{"compound": "gaseous Mg(iPr)Cl", "system": "name: chloro(isopropyl)magnesium", "method": "binary-encounter-Bethe (BEB) theory on G0W0 levels//ωB97X-D3(BJ)", "remark": "not checked against measurements", "total electron-impact ionization cross section at 70 eV [Å²]": 15.6, "total electron-impact ionization cross section at 100 eV [Å²]": 14.8, "total electron-impact ionization cross section at 200 eV [Å²]": 11.3, "total electron-impact ionization cross section at 500 eV [Å²]": 6.40, "total electron-impact ionization cross section at 1000 eV [Å²]": 3.83}
{"compound": "gaseous NiH(dmamp)", "system": "name: (1-dimethylamino-2-methyl-2-propoxo)hydridonickel", "method": "binary-encounter-Bethe (BEB) theory on G0W0 levels//ωB97X-D3(BJ)", "remark": "not checked against measurements", "total electron-impact ionization cross section at 70 eV [Å²]": 23.9, "total electron-impact ionization cross section at 100 eV [Å²]": 24.0, "total electron-impact ionization cross section at 200 eV [Å²]": 20.2, "total electron-impact ionization cross section at 500 eV [Å²]": 12.6, "total electron-impact ionization cross section at 1000 eV [Å²]": 7.83}
{"compound": "gaseous La(vinyl)3", "system": "name: trivinyllanthanum", "method": "binary-encounter-Bethe (BEB) theory on Hartree-Fock orbitals with an ωB97M-V threshold", "remark": "not checked against measurements", "total electron-impact ionization cross section at 70 eV [Å²]": 20.5, "total electron-impact ionization cross section at 100 eV [Å²]": 19.6, "total electron-impact ionization cross section at 200 eV [Å²]": 15.2, "total electron-impact ionization cross section at 500 eV [Å²]": 8.79, "total electron-impact ionization cross section at 1000 eV [Å²]": 5.29}
{"compound": "gaseous HfCp2F2", "system": "name: bis(cyclopentadienyl)difluorohafnium", "method": "binary-encounter-Bethe (BEB) theory on G0W0 levels//ωB97X-D3(BJ)", "remark": "not checked against measurements", "total electron-impact ionization cross section at 70 eV [Å²]": 29.3, "total electron-impact ionization cross section at 100 eV [Å²]": 28.9, "total electron-impact ionization cross section at 200 eV [Å²]": 23.5, "total electron-impact ionization cross section at 500 eV [Å²]": 14.1, "total electron-impact ionization cross section at 1000 eV [Å²]": 8.61}
{"compound": "gaseous Ti(MeCp)H3", "system": "name: trihydrido(methylcyclopentadienyl)titanium", "method": "binary-encounter-Bethe (BEB) theory on Hartree-Fock orbitals with an ωB97M-V threshold", "remark": "not checked against measurements", "total electron-impact ionization cross section at 70 eV [Å²]": 17.4, "total electron-impact ionization cross section at 100 eV [Å²]": 17.0, "total electron-impact ionization cross section at 200 eV [Å²]": 13.5, "total electron-impact ionization cross section at 500 eV [Å²]": 7.93, "total electron-impact ionization cross section at 1000 eV [Å²]": 4.82}
{"compound": "gaseous Ru(allyl)Br(CO)2", "system": "name: (allyl)bromodicarbonylruthenium", "method": "binary-encounter-Bethe (BEB) theory on G0W0 levels//ωB97X-D3(BJ)", "remark": "not checked against measurements", "total electron-impact ionization cross section at 70 eV [Å²]": 24.2, "total electron-impact ionization cross section at 100 eV [Å²]": 23.6, "total electron-impact ionization cross section at 200 eV [Å²]": 18.9, "total electron-impact ionization cross section at 500 eV [Å²]": 11.3, "total electron-impact ionization cross section at 1000 eV [Å²]": 6.85}
{"compound": "gaseous Mn(CF3)(CO)5", "system": "name: pentacarbonyl(trifluoromethyl)manganese", "method": "binary-encounter-Bethe (BEB) theory on G0W0 levels//ωB97X-D3(BJ)", "remark": "not checked against measurements", "total electron-impact ionization cross section at 70 eV [Å²]": 22.2, "total electron-impact ionization cross section at 100 eV [Å²]": 23.3, "total electron-impact ionization cross section at 200 eV [Å²]": 20.8, "total electron-impact ionization cross section at 500 eV [Å²]": 13.4, "total electron-impact ionization cross section at 1000 eV [Å²]": 8.48}
{"compound": "gaseous Mn(OH)(acac)", "system": "name: (acetylacetonato)(hydroxo)manganese", "method": "binary-encounter-Bethe (BEB) theory on Hartree-Fock orbitals with an ωB97M-V threshold", "remark": "not checked against measurements", "total electron-impact ionization cross section at 70 eV [Å²]": 17.6, "total electron-impact ionization cross section at 100 eV [Å²]": 17.9, "total electron-impact ionization cross section at 200 eV [Å²]": 15.2, "total electron-impact ionization cross section at 500 eV [Å²]": 9.49, "total electron-impact ionization cross section at 1000 eV [Å²]": 5.90}
{"compound": "gaseous In(NH2)", "system": "name: amidoindium", "method": "binary-encounter-Bethe (BEB) theory on G0W0 levels//ωB97X-D3(BJ)", "remark": "not checked against measurements", "total electron-impact ionization cross section at 70 eV [Å²]": 7.84, "total electron-impact ionization cross section at 100 eV [Å²]": 7.63, "total electron-impact ionization cross section at 200 eV [Å²]": 6.22, "total electron-impact ionization cross section at 500 eV [Å²]": 3.81, "total electron-impact ionization cross section at 1000 eV [Å²]": 2.36}
{"compound": "gaseous GaMe3(C2H4)", "system": "name: (ethylene)trimethylgallium", "method": "binary-encounter-Bethe (BEB) theory on G0W0 levels//ωB97X-D3(BJ)", "remark": "not checked against measurements", "total electron-impact ionization cross section at 70 eV [Å²]": 19.0, "total electron-impact ionization cross section at 100 eV [Å²]": 18.4, "total electron-impact ionization cross section at 200 eV [Å²]": 14.6, "total electron-impact ionization cross section at 500 eV [Å²]": 8.72, "total electron-impact ionization cross section at 1000 eV [Å²]": 5.37}
{"compound": "gaseous SiMeI", "system": "name: iodo(methyl)silicon", "method": "binary-encounter-Bethe (BEB) theory on G0W0 levels//ωB97X-D3(BJ)", "remark": "not checked against measurements", "total electron-impact ionization cross section at 70 eV [Å²]": 12.6, "total electron-impact ionization cross section at 100 eV [Å²]": 11.6, "total electron-impact ionization cross section at 200 eV [Å²]": 8.43, "total electron-impact ionization cross section at 500 eV [Å²]": 4.63, "total electron-impact ionization cross section at 1000 eV [Å²]": 2.73}
{"compound": "gaseous tBuSH", "system": "name: tert-butanethiol", "method": "binary-encounter-Bethe (BEB) theory on G0W0 levels//ωB97X-D3(BJ)", "remark": "not checked against measurements", "total electron-impact ionization cross section at 70 eV [Å²]": 16.0, "total electron-impact ionization cross section at 100 eV [Å²]": 15.3, "total electron-impact ionization cross section at 200 eV [Å²]": 11.9, "total electron-impact ionization cross section at 500 eV [Å²]": 6.81, "total electron-impact ionization cross section at 1000 eV [Å²]": 4.09}
{"compound": "gaseous AlHCl", "system": "name: chlorohydridoaluminium", "method": "binary-encounter-Bethe (BEB) theory on G0W0 levels//ωB97X-D3(BJ)", "remark": "not checked against measurements", "total electron-impact ionization cross section at 70 eV [Å²]": 7.32, "total electron-impact ionization cross section at 100 eV [Å²]": 6.75, "total electron-impact ionization cross section at 200 eV [Å²]": 4.95, "total electron-impact ionization cross section at 500 eV [Å²]": 2.73, "total electron-impact ionization cross section at 1000 eV [Å²]": 1.61}
{"compound": "gaseous Ga(O)Me", "system": "name: methyloxogallium", "method": "binary-encounter-Bethe (BEB) theory on G0W0 levels//ωB97X-D3(BJ)", "remark": "not checked against measurements", "total electron-impact ionization cross section at 70 eV [Å²]": 8.06, "total electron-impact ionization cross section at 100 eV [Å²]": 8.02, "total electron-impact ionization cross section at 200 eV [Å²]": 6.74, "total electron-impact ionization cross section at 500 eV [Å²]": 4.28, "total electron-impact ionization cross section at 1000 eV [Å²]": 2.72}
{"compound": "gaseous SbMe2(OSiMe3)", "system": "name: dimethyl(trimethylsiloxo)antimony", "method": "binary-encounter-Bethe (BEB) theory on Hartree-Fock orbitals with an ωB97M-V threshold", "remark": "not checked against measurements", "total electron-impact ionization cross section at 70 eV [Å²]": 23.1, "total electron-impact ionization cross section at 100 eV [Å²]": 22.3, "total electron-impact ionization cross section at 200 eV [Å²]": 17.4, "total electron-impact ionization cross section at 500 eV [Å²]": 10.1, "total electron-impact ionization cross section at 1000 eV [Å²]": 6.08}
{"compound": "gaseous Ge(NHMe)4", "system": "name: tetrakis(methylamino)germane", "method": "binary-encounter-Bethe (BEB) theory on G0W0 levels//ωB97X-D3(BJ)", "remark": "not checked against measurements", "total electron-impact ionization cross section at 70 eV [Å²]": 26.7, "total electron-impact ionization cross section at 100 eV [Å²]": 25.9, "total electron-impact ionization cross section at 200 eV [Å²]": 20.5, "total electron-impact ionization cross section at 500 eV [Å²]": 11.9, "total electron-impact ionization cross section at 1000 eV [Å²]": 7.22}
{"compound": "gaseous Ru(NH2)(hfac)(CO)2", "system": "name: amidodicarbonyl(hexafluoroacetylacetonato)ruthenium", "method": "binary-encounter-Bethe (BEB) theory on G0W0 levels//ωB97X-D3(BJ)", "remark": "not checked against measurements", "total electron-impact ionization cross section at 70 eV [Å²]": 31.0, "total electron-impact ionization cross section at 100 eV [Å²]": 32.1, "total electron-impact ionization cross section at 200 eV [Å²]": 28.1, "total electron-impact ionization cross section at 500 eV [Å²]": 17.9, "total electron-impact ionization cross section at 1000 eV [Å²]": 11.2}
{"compound": "gaseous SiI(OMe)", "system": "name: iodo(methoxo)silicon", "method": "binary-encounter-Bethe (BEB) theory on G0W0 levels//ωB97X-D3(BJ)", "remark": "not checked against measurements", "total electron-impact ionization cross section at 70 eV [Å²]": 13.6, "total electron-impact ionization cross section at 100 eV [Å²]": 12.8, "total electron-impact ionization cross section at 200 eV [Å²]": 9.68, "total electron-impact ionization cross section at 500 eV [Å²]": 5.49, "total electron-impact ionization cross section at 1000 eV [Å²]": 3.28}
{"compound": "gaseous SnCl2(OH2)", "system": "name: aquadichlorotin", "method": "binary-encounter-Bethe (BEB) theory on G0W0 levels//ωB97X-D3(BJ)", "remark": "not checked against measurements", "total electron-impact ionization cross section at 70 eV [Å²]": 13.7, "total electron-impact ionization cross section at 100 eV [Å²]": 13.0, "total electron-impact ionization cross section at 200 eV [Å²]": 9.92, "total electron-impact ionization cross section at 500 eV [Å²]": 5.66, "total electron-impact ionization cross section at 1000 eV [Å²]": 3.39}
{"compound": "gaseous Ta(NtBu)Br2", "system": "name: dibromo(tert-butylimido)tantalum", "method": "binary-encounter-Bethe (BEB) theory on G0W0 levels//ωB97X-D3(BJ)", "remark": "not checked against measurements", "total electron-impact ionization cross section at 70 eV [Å²]": 27.3, "total electron-impact ionization cross section at 100 eV [Å²]": 26.0, "total electron-impact ionization cross section at 200 eV [Å²]": 20.1, "total electron-impact ionization cross section at 500 eV [Å²]": 11.6, "total electron-impact ionization cross section at 1000 eV [Å²]": 6.94}
{"compound": "gaseous GaFBr", "system": "name: bromofluorogallium", "method": "binary-encounter-Bethe (BEB) theory on G0W0 levels//ωB97X-D3(BJ)", "remark": "not checked against measurements", "total electron-impact ionization cross section at 70 eV [Å²]": 8.13, "total electron-impact ionization cross section at 100 eV [Å²]": 8.00, "total electron-impact ionization cross section at 200 eV [Å²]": 6.65, "total electron-impact ionization cross section at 500 eV [Å²]": 4.20, "total electron-impact ionization cross section at 1000 eV [Å²]": 2.67}
{"compound": "gaseous MnCp(OH)", "system": "name: (cyclopentadienyl)(hydroxo)manganese", "method": "binary-encounter-Bethe (BEB) theory on G0W0 levels//ωB97X-D3(BJ)", "remark": "not checked against measurements", "total electron-impact ionization cross section at 70 eV [Å²]": 17.5, "total electron-impact ionization cross section at 100 eV [Å²]": 17.4, "total electron-impact ionization cross section at 200 eV [Å²]": 14.3, "total electron-impact ionization cross section at 500 eV [Å²]": 8.73, "total electron-impact ionization cross section at 1000 eV [Å²]": 5.39}
{"compound": "gaseous IrCl3", "system": "name: iridium trichloride", "method": "binary-encounter-Bethe (BEB) theory on G0W0 levels//ωB97X-D3(BJ)", "remark": "not checked against measurements", "total electron-impact ionization cross section at 70 eV [Å²]": 16.2, "total electron-impact ionization cross section at 100 eV [Å²]": 15.6, "total electron-impact ionization cross section at 200 eV [Å²]": 12.3, "total electron-impact ionization cross section at 500 eV [Å²]": 7.12, "total electron-impact ionization cross section at 1000 eV [Å²]": 4.30}
{"compound": "gaseous Pd(OAc)", "system": "name: (acetato)palladium", "method": "binary-encounter-Bethe (BEB) theory on G0W0 levels//ωB97X-D3(BJ)", "remark": "not checked against measurements", "total electron-impact ionization cross section at 70 eV [Å²]": 14.9, "total electron-impact ionization cross section at 100 eV [Å²]": 14.9, "total electron-impact ionization cross section at 200 eV [Å²]": 12.5, "total electron-impact ionization cross section at 500 eV [Å²]": 7.69, "total electron-impact ionization cross section at 1000 eV [Å²]": 4.75}